DFT results

- VIr3 (space group Pm-3m), Mn substituting for V, 1 in 8: PBEsol electronic DOS in a window of about ±0.4 eV centered on the Fermi energy 0.676 states/eV per atom, spin polarization P close to the Fermi level 14.12 %, total magnetic moment per cell 3.209 Bohr magnetons, largest atomic spin magnetic moment 2.938 Bohr magnetons
- tetragonal Hf2RuZn intermetallic (space group P4/mmm), neutral ruthenium vacancy (VRu), 32 atoms/cell: r²SCAN electronic DOS in a window of about ±0.4 eV centered on the Fermi energy 0.418 states/eV per atom
- monoclinic Nb5AsTe2 (space group Pm), large pair separation: HSE06 electronic DOS in a window of about ±0.4 eV centered on the Fermi energy 0.457 states/eV per atom
- hexagonal Zr3PdNiCuAl3 (space group P-6): BEEF-vdW electronic DOS in a window of about ±0.4 eV centered on the Fermi energy 0.662 states/eV per atom